Calculated properties

AlMn (Pm-3m), (110) biaxial strain, ε∥ = +1.6%, ε⊥ = 0 by PBEsol => magnetic moment 0.9 μB/atom